Simulation summary

* As dangling bond, one As, one Ga and one In backbond, near the Al2O3/In0.5Ga0.5As(001) interface with As-terminated In0.5Ga0.5As, 1.4 Å into the In0.5Ga0.5As from interface 2, the lower As-terminated (001) face of In0.5Ga0.5As against Al2O3, total charge 0, reaction: As-H + H′2 → As-H′ + HH′: r2SCAN meta-GGA (remark: one path at one site in one model; an end point may not be fully relaxed; more than one step, with one saddle converged; not checked against measurements) reverse reaction barrier 0.78 eV
* SiO2 on Si(001), Si dangling bond (backed by three Si, a centre of the Pb family) near the interface, 0.9 Å into the Si from interface 1, total charge 0, reaction: Si-Cl + H2O → Si-OH + HCl: r2SCAN+rVV10 (remark: one path at one site in one model; the products have a lower arrangement; not checked against measurements) reverse reaction barrier 0.03 eV, energy of reaction (final minus initial state) 1.50 eV
* (101) surface of α-cristobalite SiO2 with 4.9 Q³ silanols per nm², reaction La-O-H* + SiH(NMe2)3 → La-O-SiH(NMe2)2* + HNMe2 (next cycle's ligand exchange; following O-H* + LaCp3 → O-La(C5H5)2* + CpH and then O-La(C5H5)2* + H2O → O-La(C5H5)(OH)* + CpH and then O-La(C5H5)(OH)* + H2O → O-La(OH)2* + CpH; the grafted La is bonded to two O and two OH of the surface), 1.63 nm² cell: rev-vdW-DF2//r2SCAN+rVV10 (remark: r2SCAN+rVV10 missed its lab check on barriers; a higher saddle may lie on the way; the by-product is still bonded; the reference surface relaxed to a lower form; the starting fragment isn't quite the equation's) Ea,rev (from adsorbed products) 0.63 eV, overall Ea (max. rise from any state to a later state, incl. desorption) 0.59 eV
* β-Si3N4(0001) with 6.0 F and 6.0 NH per nm², etch step (*N)2SiF2 + HF(g) + HF(g) → (*N)SiF3 + *NH + HF(g) (HF breaking the Si-N back bond, with a second HF as the proton's relay; once the site has reacted with 1 HF; the site also has a dative bond to *NH2), 1.50 nm² cell: HSE06-D3(BJ)//r2SCAN+rVV10 (remark: r2SCAN+rVV10 missed its lab check on barriers; a higher saddle may lie on the way; a lower path may exist; other bonds change too) reverse barrier height measured from the adsorbed product state 2.41 eV
* clean InN (10-10), reaction SiH4(g) → SiH3* + H* (dissociative adsorption; SiH3 goes to the In atom and H to the N atom) at two top atoms that face each other across a trough (bare In and bare N), 1.61 nm² cell: HSE06-D3(BJ)//r2SCAN+rVV10 (remark: r2SCAN+rVV10 missed its lab check on barriers; a lower path may exist; other bonds change too; the product isn't quite the equation's) activation energy of the reverse reaction 1.09 eV
* H/Ge(100)-(2×1) with H-Ge-Ge-H dimers, etch step (*Ge)GeI3 → *GeI + GeI2(g) (GeI2 leaving; once the site has reacted with 2 HI), 1.28 nm² cell: RPBE//r2SCAN+rVV10 (remark: r2SCAN+rVV10 missed its lab check on barriers; may include the relief of strain in an etched pit) reverse barrier height measured from the adsorbed product state 0.57 eV
* fluorinated wurtzite ZnO(0001), with 5.6 bridging F per nm², etch step *ZnF2 + *O + HF(g) + H2O(g) → *ZnF2-F + *O-H + H2O(g), where F is shared with Zn and Zn (HF splitting its H-F bond over ZnF2 and O, with H2O as the proton's relay), 1.08 nm² cell: rev-vdW-DF2//r2SCAN+rVV10 (remark: not checked against measurements; a higher saddle may lie on the way; other bonds change too; the barrier may be largely the molecule's release from another site; the polar slab has an unscreened field; the product isn't quite the equation's) Ea,rev (from the adsorbed products) 0.93 eV
* near-interface Si dangling bond with three O back-bonds at SiO2/Si-strained Si0.5Ge0.5(001), 3.6 Å into the amorphous SiO2 from interface 2, total charge 0, reaction: Si-F + H2O → Si-OH + HF: HSE06 hybrid DFT (remark: one path at one site in one model; the products have a lower arrangement; not checked against measurements) reverse reaction barrier 0.61 eV, energy of reaction (final minus initial state) 0.68 eV